compound	system	theory	remark	result
N2H4 adsorbed on GaN(0001), with NH2 on three in four of the top Ga atoms and NH3 on the rest	coverage 0.95 per nm², intact	r²SCAN+rVV10	the slab has an unscreened polarization field	net charge of the adsorbed species by Bader partitioning 0.01 e; ΔE_vac on adsorption -0.63 eV
V_O near the SiO2/polar-face 4H-SiC interface (model 3)	0.8 Å deep in amorphous SiO2 measured from interface 1, SiO2 on the (0001) Si face of 4H-SiC, site bonded to 2 Si atoms	r2SCAN meta-GGA	one site in one model; one charge is only metastable; the carrier is trapped on other atoms nearby; the same calculation in HSE06 missed its lab check	trap energy ET − EV for the 0/-1 transition, with EV of 4H-SiC 2.99 eV
cubic SrTiO3 (Pm-3m) with Cl on 2.08% of the O sites (1.0×10²¹ cm⁻³)	periodic array of neutral dopants, at the undoped r2SCAN lattice, no spin-orbit coupling	HSE06 on r²SCAN geometries	not checked against measurements; forms that distort the whole host were lower	n/ND 1
isolated Ta adatom on Rh(100)	-	RPBE	the same calculation in r2SCAN+rVV10 missed its lab check on metal adatoms; the adatom is metastable, as it's lower once it enters or rearranges the surface	Eb of the adatom relative to the free atom (negative = bound) -7.929 eV